First-principles data

Crystal; Symmetry; Functional; Remark; Result
AgScV₂O₇; C2, no. 5; DFT (r2SCAN); signs depend on the cell's orientation; "piezoelectric strain constant d14 -9.6 pC/N; piezoelectric strain constant d16 14.5 pC/N; piezoelectric strain constant d21 2.9 pC/N; piezoelectric strain constant d22 -6.4 pC/N; piezoelectric strain constant d23 2.3 pC/N; piezoelectric strain constant d25 2.2 pC/N"
SrZn2O3; Immm; DFT (r2SCAN); -; "vibrational contribution to the free energy at 50 K 49 meV/atom; vibrational contribution to the free energy at 100 K 47 meV/atom; vibrational contribution to the free energy at 200 K 35 meV/atom; vibrational contribution to the free energy at 298 K 13 meV/atom; vibrational contribution to the free energy at 600 K -92 meV/atom; vibrational contribution to the free energy at 1000 K -288 meV/atom"